DFT results

[DFT (r2SCAN)] low-density a-InGaZnO4 model with ρ = 5.24 g·cm⁻³, Zn atom (neighbours O at 1.93, 1.98 and 2.08 Å; H at 1.60 Å; nearest metal Ga at 2.94 Å; 1.6 Å from the defect) at interstitial H (charge -1; as H on metal; nearest metals Zn at 1.6 Å, Zn at 1.7 Å, Ga at 2.7 Å, Zn at 3.1 Å and In at 3.1 Å) (remark: such values missed their lab check; a learned potential made the glass; usually not the lowest form at this charge): ⁶⁷Zn quadrupole coupling constant (C_Q) = 23.6 MHz, EFG tensor asymmetry = 0.55